{"compound": "titania-II", "system": "+0.8% uniaxial strain along [001]", "method": "MACE-MPA-0 (machine-learned potential)", "ΔE vs. the undeformed cell [meV/atom]": 0.509, "tension-positive uniaxial stress [GPa]": 1.930}